First-principles data

Task: estimate the HSE result for N on O's site near the interface of amorphous SiO2 on amorphous InGaZnO4 (3.0 Å into the amorphous InGaZnO4 from interface 1, at a site bonded to 1 Ga + 1 In + 2 Zn) (remark: one site in one model; this method missed its lab check).
Answer: isotropic N-14 hyperfine coupling of the atom with the most spin (charge state 0) 27.9 MHz

Q: What does HSE give for Ga vacancy point defect near the junction of GaN(0001) and Al0.5Ga0.5N lattice-coherent with it in the plane (6.2 Å into GaN from interface 1, Ga-face GaN (0001) / Al0.5Ga0.5N, 4-fold N coordination) (remark: one site in one model; the defect moves or rebonds away from this site; this method missed its lab check)?
A: The isotropic N-14 hyperfine coupling of the atom with the most spin (charge state +2) is 67.0 MHz.

Q: What does HSE give for a Ga vacancy near the interface of SiO2 on polar Al0.25Ga0.75N (0.8 Å into the Al0.25Ga0.75N from interface 1, the metal face, (0001), of Al0.25Ga0.75N against SiO2, at a site bonded to 3 N + 1 O) (remark: one site in one model; this method missed its lab check)?
A: The isotropic N-14 hyperfine coupling of the atom with the most spin (charge state +1) is 27.7 MHz.

Task: estimate the HSE result for N-on-O substitutional defect near the amorphous HfO2/amorphous InGaZn4O7 heterointerface (a-InGaZn4O7 side, 4.0 Å from interface 2, local coordination 1 Ga + 2 Zn) (remark: one site in one model; this method missed its lab check).
Answer: isotropic N-14 hyperfine coupling of the atom with the most spin (charge state +3) 27.2 MHz

Task: estimate the HSE result for an O vacancy with 2 N in place of 2 O beside it near the interface of amorphous Al2O3 on amorphous InGaZnO4 (in the amorphous InGaZnO4, 0.2 Å away from interface 1) (remark: one site in one model; involves a charge at which two N have bonded as N2 or its anion; the defect moves or rebonds away from this site; this method missed its lab check).
Answer: isotropic N-14 hyperfine coupling of the atom with the most spin (charge state +3) 32.5 MHz